{"formula": "AgBiOTe", "sg": "P4/nmm", "case": "shear strain of +1.5% between the [001] and [110] directions", "xc": "r2SCAN", "remark": "doubtful: the cell may not be fully relaxed", "theoretical smallest direct gap [eV]": 0.694}
{"formula": "RbSnH", "sg": "P2₁/m", "case": "fixed KSnH cell", "xc": "HSE06", "theoretical smallest direct gap [eV]": 1.120}
{"formula": "BeCd₃Te₄", "sg": "I4̄2m", "xc": "evGW0@PBEsol", "theoretical smallest direct gap [eV]": 1.976}
{"formula": "Sc2InAl3N6", "sg": "P3m1", "case": "on the lattice of Sc2GaAl3N6", "xc": "optB86b-vdW", "theoretical smallest direct gap [eV]": 1.961}
{"formula": "KNaAg2C4N4", "sg": "P2/m", "case": "at 4 GPa", "xc": "PBEsol", "theoretical smallest direct gap [eV]": 2.333}
{"formula": "NaBeP", "sg": "P6̄m2", "xc": "ωB97X", "theoretical smallest direct gap [eV]": 6.793}
{"formula": "wurtzite BeS", "case": "-1.5% equibiaxial strain in (112̄0)", "xc": "SCAN0", "theoretical smallest direct gap [eV]": 7.210, "total energy per atom referenced to zero strain [meV/atom]": 4.874, "half-trace of the in-plane stress tensor (compression negative) [GPa]": -3.699}
{"formula": "gamma-Ge₃N₄", "sg": "Fd3̄m", "case": "pressure: 2.5 GPa", "xc": "HSE06", "theoretical smallest direct gap [eV]": 3.534}
{"formula": "Tl₆WO₁₂", "sg": "R3̄", "xc": "r2SCAN+rVV10", "theoretical smallest direct gap [eV]": 0.576}
{"formula": "Ga₄AlP₄As", "sg": "Imm2", "xc": "r2SCAN+SOC", "theoretical smallest direct gap [eV]": 1.698}
{"formula": "AgCuCdSiTe₄", "sg": "I4̄", "case": "biaxially strained by +2% in the (110) plane, cell otherwise fixed", "xc": "r2SCAN+SOC", "theoretical smallest direct gap [eV]": 0.313}
{"formula": "MgZnCd₅Te₇", "sg": "Cm", "case": "pressure: 2 GPa", "xc": "HSE12", "theoretical smallest direct gap [eV]": 2.238}